DFT results

According to DFT (PBEsol), CsAt (Pm-3m) has a static dielectric constant of 8.0.
Measurements on ZrO2 (P42/nmc) find a static permittivity of 26 (tetragonal, ceramic, 298 K, at 100 kHz). At the DFT (PBEsol) level, ZrO2 (P42/nmc) shows a static dielectric constant of 51.3.
According to r2SCAN meta-GGA, Ca2CdO3 (Immm) has a static dielectric constant of 15.0.
According to r2SCAN meta-GGA, ThOsH<sub>6</sub> (thorium osmium hydride) (R-3m, no. 166) (biaxial ε<sub>∥</sub> = +2%, (10-10) plane) has a static dielectric constant of 57.3.